First-principles data

compound & space group & system & method & remark & result \\
\hline
θ-alumina & - & Mg–vacancy complex ($\mathrm{Mg_{Al}}$–$\mathrm{Vac_{O}}$), lowest formation energy configuration for each q & HSE06 & not checked against measurements & lowest diagonal component of the elastic dipole tensor in its principal axes, for charge state +1 and a Fermi level at the valence band edge (positive if it swells the crystal) 3.6 eV; intermediate principal double-force moment of the defect (elastic dipole, positive = expansive), charge +1, Fermi level at the top of the valence band 4.7 eV; largest principal elastic dipole component, q = +1, Fermi level referenced to and set at the VBM (positive sign for lattice dilation) 13.5 eV \\
diamond-cubic germanium & - & substitutional Pd dopant ($\mathrm{Pd_{Ge}}$), lowest formation energy configuration for each q & HSE06 & the spin is unsure & algebraically smallest eigenvalue of P$_{ij}$, the elastic dipole tensor, in the 0 charge state (positive if the crystal expands) -5.1 eV; P$_{2}$ (q = 0), elastic dipole tensor eigenvalue with P$_{1}$ ≤ P$_{2}$ ≤ P$_{3}$ (positive for expansion) -5.1 eV; maximum eigenvalue of the elastic dipole tensor P$_{ij}$ for q = 0 (positive = expansive) 7.6 eV \\
wurtzite aluminum nitride & P6$_{3}$mc & Hf–Y complex ($\mathrm{Hf_{Al}}$–$\mathrm{Y_{Al}}$), lowest formation energy configuration for each q & DD-r²SCAN & not checked against measurements & lowest diagonal component of the elastic dipole tensor in its principal axes, for charge state -1 and a Fermi level at the valence band edge (positive if it swells the crystal) 16.6 eV; intermediate principal double-force moment of the defect (elastic dipole, positive = expansive), charge -1, Fermi level at the top of the valence band 40.5 eV; largest principal elastic dipole component, q = -1, Fermi level referenced to and set at the VBM (positive sign for lattice dilation) 40.7 eV \\
α-gallium nitride & - & Cd–Li complex ($\mathrm{Cd_{Ga}}$–$\mathrm{Li_{i}}$), lowest formation energy configuration for each q & HSE06 & not checked against measurements & algebraically smallest eigenvalue of P$_{ij}$, the elastic dipole tensor, in the 0 charge state (positive if the crystal expands) 14.8 eV; P$_{2}$ (q = 0), elastic dipole tensor eigenvalue with P$_{1}$ ≤ P$_{2}$ ≤ P$_{3}$ (positive for expansion) 15.6 eV; maximum eigenvalue of the elastic dipole tensor P$_{ij}$ for q = 0 (positive = expansive) 16.2 eV \\